First-principles data

| Crystal | Symmetry | System | Functional | Remark | Shortest Ti–Ti bond length at peak stress among bonds present in the unstrained crystal [Å] | Largest separation of initially neighboring titanium atoms at the highest stress reached [Å] | Shortest Al–Al bond length at peak stress among bonds present in the unstrained crystal [Å] | Largest separation of initially neighboring aluminum atoms at the highest stress reached [Å] | Smallest titanium–aluminum separation at maximum stress between atoms that were neighbours at zero strain [Å] | max. Ti-Al interatomic distance at max. stress (zero-strain neighbor list) [Å] |
|---|---|---|---|---|---|---|---|---|---|---|
| AlTi | P4/mmm, no. 123 | L1_0 structure, uniaxial compression along [001], other stresses relaxed | DFT-r2SCAN | past the first instability in r2SCAN | 2.95 | 2.95 | 2.95 | 2.95 | 2.75 | 2.75 |